DFT results

At the r²SCAN with half a core hole level, a random O atom in amorphous indium gallium zinc oxide with an atomic ratio of In:Ga:Zn = 4:2:3 (defect-free) (remark: such values missed their lab check; a learned potential made the glass) shows a centre of gravity of the oxygen K-edge X-ray absorption from 528 to 548 eV, with 1 eV broadening and the energy scale set by the measured ZnO peak, smallest of 48 site values of 538.33 eV, a highest O K-edge XAS centroid among 48 sites (528–548 eV window, 1 eV broadening, aligned to the experimental peak of ZnO) of 539.45 eV, a 1σ scatter in the centre of gravity of the oxygen K-edge absorption among 48 sites of 0.30 eV, an O K-edge XAS centroid (528–548 eV, 1 eV broadening, calibrated to the measured ZnO peak), averaged over the 4 sites bonded to 2 In and 1 Ga of 538.70 eV and an O K-edge XAS centroid (528–548 eV, 1 eV broadening, calibrated to the measured ZnO peak), averaged over the 4 sites bonded to 2 In and 1 Zn of 538.62 eV.